First-principles data

We ran r2SCAN+rVV10 on a free-standing (110) film of 2 cation layers cut from tetragonal (P42/nmc) ZrO2 (indexed on a 3.6 × 3.6 × 5.2 Å cell, with 2 H2O taken up on each face per 26 Å² cell) (remark: not checked against measurements; sensitive to the arrangement of H; the k-mesh can miss a band edge) and found that its ionization energy averaged over both surfaces is 5.79 eV, its electron affinity E_vac − EC (avg. of both sides) is 0.96 eV and its calculated band gap (counting any surface states) is 4.82 eV.
When MgGa2 [P6_3/mmc] (r2SCAN structure) is calculated with r2SCAN + SOC, the ballistic conductance per unit area across the (0001) plane is 0.354 ×10¹⁵ S/m², the ballistic conductance per unit area across the (10-10) plane is 0.449 ×10¹⁵ S/m², the ballistic conductance per unit area across the (11-20) plane is 0.464 ×10¹⁵ S/m² and the ballistic conductance per unit area across the (10-11) plane is 0.440 ×10¹⁵ S/m².
We ran ωB97M-V//ωB97X-D3(BJ) on the H-loss channel forming SiCl2I⁻ in DEA to gaseous SiHCl2I (remark: not checked against measurements) and found that its thermochemical reaction threshold ΔE(0 K) is 0.62 eV.
We ran RPBE//rev-vdW-DF2 on RuO(acac) adsorbed on Ru(10-15) (acac: acetylacetonate) (remark: the same calculation in rev-vdW-DF2 missed its lab check) and found that its formation energy referenced to solid Ru and gas-phase CH4, H2O and H2 is 5.66 eV.
We ran PBE0-D3(BJ)//ωB97X-D3(BJ) on electron-induced dipolar dissociation (DD) of an isolated MgCl molecule into Mg⁺ and Cl⁻ (remark: not checked against measurements) and found that its thermochemical reaction threshold ΔE(0 K) is 7.35 eV.
When gaseous SiH3F (name: fluorosilane) is calculated with ωB97M-V//ωB97X-D3(BJ), the contribution of hydrogen 1s atomic orbitals to the molecular orbital that loses an electron on vertical ionization is 56 %, the contribution of silicon 3p atomic orbitals to the molecular orbital that loses an electron on vertical ionization is 23 %, the contribution of fluorine 2p atomic orbitals to the molecular orbital that loses an electron on vertical ionization is 17 % and the rms radius of the hole orbital for vertical ionization is 1.6 angstrom.
We ran HSE06 (partly with r2SCAN force constants) + T-matrix and Boltzmann transport on a substitutional Y impurity at the B site (YB) in zinc-blende boron phosphide [F-43m] (neutral, Y relaxed off the site, 1e20 defects/cm³) (remark: the same calculation in r2SCAN missed its lab check; may not be converged in the phonon mesh; from a small supercell, whose images affect the defect strongly) and found that its κ_lat(200 K) is 168 W/m-K, its κ_lat(400 K) is 95.9 W/m-K and its κ_lat(600 K) is 74.7 W/m-K.
We ran ωB97X-D3(BJ) on the transition state of the gas-phase ligand exchange MoO2Cl2 + SiH2Cl2 → MoH(O)2Cl + SiHCl3 (singlet path) and found that its Si-Cl distance (forming bond) is 2.33 angstrom and its BO_Mayer(Si–Cl) of the forming bond is 0.64.
We ran ωB97M(2)//PBE0-D3(BJ) on the gas-phase reaction Nb(NEtMe)5 + NH3 → Nb(NH2)(NEtMe)4 + HNEtMe (remark: not checked against measurements) and found that its heat of reaction at 298 K (ΔH, negative if exothermic) is 4.2 kJ/mol.
When the reaction Al(C2H5)3* → Al(C2H5)2* + C2H5* on Al-terminated θ-CuAl2(001) precovered with 6.2 C2H5 per nm² (1.46 nm² cell) is calculated with RPBE//rev-vdW-DF2 (remark: the surface itself rearranges; the layer rearranges into a higher form than its reference, and a lower one may exist; it binds differently on the clean surface), the transition-state energy relative to that on the clean surface, both referenced to the gas phase is 4.57 eV.
When the gas-phase dissociative ionization e⁻ + CF3CF=CH2 → CF3⁺ + CH2=CF + 2 e⁻ (parent molecule: 2,3,3,3-tetrafluoropropene) is calculated with CCSD(T)//ωB97X-D3(BJ), the thermochemical reaction threshold ΔE(0 K) is 13.64 eV.
We ran r²SCAN on interstitial Ti in diamond-cubic Ge [Fd-3m] (net spin 2 μB at charge +2 and 3 μB at charge +1) (remark: one charge would lose its carrier to a band; from an extrapolated curve; such barriers missed their lab check, and real ones can be far lower) and found that its classical e⁻ capture barrier (CCD curve crossing, q_initial = +2) is 0.99 eV.
We ran r2SCAN+rVV10 on rutile-phase TiO2 with 3 substitutional Ge on the Ti sublattice per 8-formula-unit supercell (one quasi-random cell, stress-free, space group C2/m) (remark: not checked against measurements) and found that its average Ti bond length is 1.945 angstrom, its shortest Ti bond length is 1.891 angstrom, its ECN of Ti is 5.9, its largest deviation of Ti from its ideal lattice site is 0.12 angstrom, its average Ge bond length is 1.901 angstrom and its shortest Ge bond length is 1.877 angstrom.
When the reaction MoF6 → MoF5* + F* on bare cubic TaN(100), distorted (1.54 nm² cell) is calculated with r2SCAN+rVV10 (remark: not checked against measurements; its electronic state is in doubt; the ideal slab's distortion is peculiar to this cell), the ΔEr for forming the adsorbed products from the non-interacting reactants is -8.44 eV.
We ran HSE06 on Al on Si's site next to N on O's site in alpha-quartz SiO2 [P3221] (charge 0, spin 1, about C1 symmetry, nucleus: O with 2 Si at 1.59 to 1.62 Å, 2.68 Å from the atom with the most spin) and found that its p-orbital spin population in the atom's PAW sphere is 0.031 electrons.
We ran ωB97M(2) with measured sublimation enthalpies and rev-vdW-DF2's formation energy of the solid on the reaction TaI5(g) + 9/2 SiH3N(CH3)2(g) → TaSi2(s) + 9/2 CH3NCH2(g) + 5/2 SiI2(g) + 9 H2(g) (remark: the same calculation in ωB97M-V missed its lab check) and found that its reaction enthalpy ΔH at T = 298 K is 8.29 eV.
When the gas-phase dissociative electron attachment e⁻ + SiMe2F2 → SiMe2F⁻ + F is calculated with PBE0-D3(BJ)//ωB97X-D3(BJ) (remark: not checked against measurements), the thermochemical reaction threshold ΔE(0 K) is 5.74 eV.
When an O vacancy holding one H in amorphous In-Ga-Zn oxide (In:Ga:Zn = 1:1:2) (mean over sites) is calculated with HSE06 (relaxed in HSE06) (remark: a learned potential made the glass; not checked against measurements; leaves out levels buried in the valence band, so may be too shallow; some of its traps are shallow in r2SCAN, and may ionise in a larger cell), the Ed − EC (filled KS defect level), q = -1 is -0.98 eV.
We ran optB88-vdW on rev-vdW-DF2 geometries on an ordered monolayer of the sulfonic acid C10H5F17O3S (R-SO3H → RSO3* + ½ H2, R = 1H,1H,2H,2H-perfluorodecyl) on bare W(110) substrate (3.54 molecules per nm², 1 per cell) (remark: not checked against measurements; noisy by about 0.05 eV) and found that its work function of the bare surface is 5.06 eV.
We ran HSE06-D3(BJ)//r2SCAN+rVV10 on the reaction [C2H5O]* + MoO2Cl2 → Cl* + [C2H5O]MoO2Cl at a full inhibitor layer of ethanol (bound by EtOH + OH* → C2H5O* + H2O; 5.4 per nm²) on amorphous Al2O3 with 7.2 OH/nm² (1.11 nm² cell) (remark: not checked against measurements; an unconfirmed saddle; one patch of a glass that a learned potential made; the slab has a lower form) and found that its energy of the transition state with respect to the separated reactants is -0.62 eV and its activation barrier from the adsorbed state is 0.32 eV.
We ran HSE06 on O_i in amorphous In2O3 (at a site where it rests at charge 0 as a peroxide ion, with O bonded to In at 2.18 Å, In at 2.49 Å, In at 2.54 Å, and O bonded to In at 2.11 Å, In at 2.36 Å, In at 2.45 Å) (remark: a learned potential made the glass; not checked against measurements, and a related check on crystals missed; one site in one model) and found that its transition level ε(−2/0) measured from the VBM is 0.92 eV.
When the reaction Ru(tmm)(CO)3 → Ru(tmm)(CO)2* + CO (Ru(tmm)(CO)3 = tricarbonyl(trimethylenemethane)ruthenium) at a full inhibitor layer of (dimethylamino)trimethylsilane (bound by SiMe3(NMe2) + H* → SiC3H9* + C2H7N; 3.9 per nm²) on amorphous Ta2O5 with 4.7 OH/nm² (1.27 nm² cell, gas at 10 Pa) is calculated with transition-state theory on rev-vdW-DF2//r2SCAN+rVV10 (remark: not checked against measurements; from a constrained structure, not a true saddle; one patch of a glass that a learned potential made; the slab has a lower form; with estimated vibrations), the Arrhenius activation energy of the surface reaction starting from the adsorbed state at 250 °C is 6.22 eV, the log10 of the surface reaction rate constant relative to the adsorbed state, k in s⁻¹, T = 250 °C is -47.1 and the log10 of the reaction probability at 250 °C is -61.1.
When CH2* → CH* + H* on Mo(110) is calculated with r2SCAN+rVV10//rev-vdW-DF2 (remark: not checked against measurements), the reaction energy with each species adsorbed separately is -0.85 eV.
We ran RPBE//rev-vdW-DF2 on the elementary step chain-C6* → CCCC* + C2* over Rh(211) (chain-C6: a chain of bare carbon atoms) (remark: not checked against measurements) and found that its reaction energy with each species adsorbed separately is -0.72 eV.